Simulation summary

Crystal  Case  Method  Remark  Lowest segregation energy, referenced to a substitutional site in bulk Mo (negative values favour segregation) [eV]
S at the Σ3 (110) twist grain boundary in bcc Mo  one solute atom per 0.84 nm²  DFT-PBEsol  the same calculation in r2SCAN missed its lab check  -0.53